Calculated properties

| formula | space group | theory | result |
|---|---|---|---|
| KBiO3 | #148 | GGA-PBE | volume 17.9 Å³/atom |
| Li2FeN2 | #72 | r2SCAN+rVV10 | energy of formation -0.46 eV/atom |
| P8O15 | #146 | r2SCAN+D4 | net moment 0.00 μB/atom |
| Cr3PtN | #115 | r2SCAN+rVV10 | energy of formation -0.53 eV/atom |